Computed values

When interstitial Ta in α-Al2O3 (R-3c) (charge +2, spin 1/2, about Ci symmetry, nucleus: O with 4 Al at 1.88 to 2.20 Å and 1 Ta at 2.11 Å, 2.11 Å from the atom with the most spin, mean of 2 alike) is calculated with DD-PBE0 on HSE06 geometries (remark: this charge is never the stable one; the sign means little, as η is near 1), the quadrupole coupling eQVzz/h of ¹⁷O is -1.15 MHz.
When the Ti_{Hf}-Lu_{Hf} associate in monoclinic hafnium dioxide (charge +1, spin 1, about C1 symmetry, nucleus: O with 1 Ti at 1.82 Å, 1 Hf at 2.20 Å and 1 Lu at 2.26 Å, 2.59 Å from the atom with the most spin) is calculated with r2SCAN on HSE06 geometries, the quadrupole coupling eQVzz/h of ¹⁷O is -2.05 MHz and the net spin on the atom (in its Voronoi cell) is 0.108 electrons.